Calculated properties

At the SCAN level, Nb5TaC2N4 in P1 shows a density of states N(E) averaged over approximately EF ± 0.4 eV of 0.331 states/eV per atom.
According to HSE06, ReCs2Cl6 in Fm-3m has a calculated largest energy gap near the Fermi level of 2.989 eV, a calculated E_LUMO − E_HOMO of 2.989 eV and a max. atomic spin moment ms of 2.618 Bohr magnetons.
According to rev-vdW-DF2, 1T-TiSSe in P3m1 has a density of states N(E) averaged over approximately EF ± 0.2 eV of 0.233 states/eV per atom and a Fermi-surface average of vF of 3.508 10⁵ m/s.
According to PBEsol, the (100) surface of PdNiGe2 in Pmn21 (3.5 Å film) has an average nearest-neighbour interatomic distance of 2.439 Å, a separation of the film's two opposite outermost atomic planes of 2.656 Å and a shortest interatomic distance of 2.439 Å.
At the HSE06@PBE level, SnZnMgGeO6 in R3 shows a calculated energy band gap of 4.2 eV.
At the SevenNet-0 (machine-learned potential) level, a neutral N vacancy (site 1 of 3) in In2Al3N5 in R-3m (40-atom cell, from the pure elements) shows a defect formation energy of 2.3 eV.
According to LDA, the (11-20) surface of Mg2CdZnO4 in P3m1 (4.9 Å film) has a calculated energy band gap of 1.8 eV.
According to PBEsol, Sc4AlGa3O12 in R3 (remark: doubtful) has a harmonic average of the effective mass of holes over crystal directions of 2.381 m0.
At the PBE level, D023 TlPd3 shows a density of states N(E) averaged over approximately EF ± 0.4 eV of 0.436 states/eV per atom.
At the LDA level, a thin (11-20)-oriented layer of ZnCd (about 9 Å thick, with In for the outermost Cd) shows a density of states N(E) averaged over approximately EF ± 0.2 eV of 0.330 states/eV per atom.
According to r²SCAN+rVV10, Nb at the W position (Nb_W) in a sheet of WTe2 (25% Nb) has a vacuum work function of 4.9 eV.
According to PBE+D3(BJ), P at the Se position (P_Se) (site 1 of 3) in HfSSe in P3m1 (1 in 12) (remark: doubtful) has a cell spin magnetic moment of 0.332 Bohr magnetons and a max. atomic spin moment ms of 0.033 Bohr magnetons.
At the RPBE level, the (100) surface of orthorhombic PtSi in Pnma (11.3 Å film) (remark: doubtful: it includes the strain energy of another functional's geometry) shows a surface formation energy of 1.4 J/m².
According to r2SCAN, the (11-20) CdGeO3 surface in R-3c (5.3 Å film) has a surface formation energy of 0.8 J/m².
At the r2SCAN level, the (001) surface of ThGeO4 in I41/a (8.6 Å film) shows an ionization energy of 7.0 eV.
According to PBE+D3(BJ), the (10-10) delta-SnAu surface in P6_3/mmc (7.5 Å film) has a calculated energy band gap of 0.0 eV. Measurements on bulk SnAu (B8_1, P63/mmc) find a band gap of 0 eV (a metal, no gap).
According to PBE, the (1 0 0) SnGeSi4 surface in Imm2 (6.0 Å film, hydrogen-capped) has an ionization energy of 4.6 eV.
At the HSE06@PBE level, the (11-20) surface of GaAlN2 in P3m1 (6.3 Å film) shows a calculated energy band gap of 3.5 eV.
At the r2SCAN level, the (0 1 0) VWNb2O8 surface in Cmm2 (3.4 Å film) (remark: not the ground state) shows an electronic DOS g(EF) of 0.197 states/eV per atom, a spin polarization around the Fermi energy of -7.57 % and a max. atomic spin moment ms of 1.955 Bohr magnetons.
According to PET-MAD-S 1.6 (machine-learned potential), RhThSi3 in I4mm has an average volume per atom of 17 A^3/atom.
According to MACE-MPA-0 (machine-learned potential), TiWSi2 in Imm2 has an average volume per atom of 15 A^3/atom.
According to LDA, SnTiCdZnO6 in R3 (remark: doubtful) has a harmonic average of the effective mass of holes over crystal directions of 2.199 m0.
At the PET-OMAD-S (machine-learned potential) level, the (0 1 0) α′-Ga2S3 surface in Cc (6.6 Å film) shows a surface formation energy of 0.4 J/m².
At the PBE level, a thin (001)-oriented layer of ScSb (about 12 Å thick, with Lu for the outermost Sc) shows an average nearest-neighbour interatomic distance of 2.951 Å, a z_max − z_min of the atomic positions of 9.354 Å and a distance from a substituent to the closest unsubstituted atom of the slab of 2.948 Å.